Simulation summary

Task: estimate the r2SCAN result for Ga2PoS4 in I4/m, tetragonal.
Answer: E(VB) − E(VB−1) 0.95 eV

Task: estimate the r2SCAN+rVV10 result for SrCa3Se4 in Cmmm.
Answer: E(VB) − E(VB−1) 0.00 eV

Q: What does r2SCAN give for SrMgZn2O4 in I-42m, tetragonal?
A: The E(VB) − E(VB−1) is 0.19 eV.

Task: estimate the r2SCAN+rVV10 result for LaPmO2Br2 in P4mm, tetragonal.
Answer: E(VB) − E(VB−1) 0.00 eV

Q: What does r2SCAN give for nordenskiöldine (CaSn(BO3)2)?
A: The E(VB) − E(VB−1) is 0.02 eV.

Task: estimate the r2SCAN+rVV10 result for CsAg2InBr6 in R3, rhombohedral.
Answer: E(VB) − E(VB−1) 0.00 eV

Q: What does r2SCAN+rVV10 give for ottemannite Sn2S3 in Pnma, orthorhombic?
A: The E(VB) − E(VB−1) is 0.00 eV.

Task: estimate the r2SCAN+rVV10 result for C18H26N2O10P2 in P-1, triclinic.
Answer: E(VB) − E(VB−1) 0.00 eV

Q: What does r2SCAN+rVV10 give for Na2SnSiS4 in Pmn21?
A: The E(VB) − E(VB−1) is 0.00 eV.

Q: What does r2SCAN give for TmVO4 in I41/a?
A: The E(VB) − E(VB−1) is 0.00 eV.

Q: What does r2SCAN give for KAu(SeO4)2 in C2/m, monoclinic?
A: The E(VB) − E(VB−1) is 0.41 eV.

Q: What does r2SCAN give for KCa12Si4O18(SO4)2F in R-3m?
A: The E(VB) − E(VB−1) is 0.00 eV.

Q: What does r2SCAN+rVV10 give for Tl2SnBr6 in I4/m, tetragonal?
A: The E(VB) − E(VB−1) is 0.23 eV.

Task: estimate the r2SCAN+rVV10 result for CsAg2Br2F in P2_1/m, monoclinic.
Answer: E(VB) − E(VB−1) 0.25 eV

Task: estimate the r2SCAN result for BaZnTi2O6 in C2/c, monoclinic.
Answer: E(VB) − E(VB−1) 0.13 eV

Q: What does r2SCAN give for CdZn7Se8 in F-43m?
A: The E(VB) − E(VB−1) is 0.00 eV.

Task: estimate the r2SCAN+rVV10 result for RbNa2AsS4 in I-42m, tetragonal.
Answer: E(VB) − E(VB−1) 0.01 eV

Q: What does r2SCAN+rVV10 give for (H3O)C2O2Cl3·5H2O in P-1, triclinic?
A: The E(VB) − E(VB−1) is 0.00 eV.

Task: estimate the r2SCAN result for ordered AgSn0.5Ge0.5S2 in Pmn2_1, orthorhombic.
Answer: E(VB) − E(VB−1) 0.00 eV

Q: What does r2SCAN give for ScIrZn4 in F-43m?
A: The E(VB) − E(VB−1) is 1.53 eV.

Q: What does r2SCAN+rVV10 give for Y2BrCl2 in C2/m, monoclinic?
A: The E(VB) − E(VB−1) is 0.21 eV.

Task: estimate the r2SCAN+rVV10 result for Tl2BiScS4 in P2/m.
Answer: E(VB) − E(VB−1) 1.07 eV

Task: estimate the r2SCAN result for Zn2Sn3O8 in C2/m, monoclinic.
Answer: E(VB) − E(VB−1) 0.08 eV

Task: estimate the r2SCAN+rVV10 result for C20H14F4I2N4O2 in P-1.
Answer: E(VB) − E(VB−1) 0.22 eV